Computed values

| crystal | system | theory | remark | d_F-Xe [Å] | H-bond distance as acceptor, measured to the H on the donor O [Å] | height above the topmost non-hydrogen atom of the adsorbate-free surface [Å] |
|---|---|---|---|---|---|---|
| surface-hydroxylated anatase TiO2(001) (4.7 OH_t/nm²) | F atom (bonded to Xe; accepting an H bond from O) of intact adsorbed XeF2, adsorbed at an areal density of 0.78/nm² | r²SCAN+rVV10 | the real surface's full reconstruction is left out; at best metastable, as a reacted form is lower | 2.01 | 1.86 | 2.2 |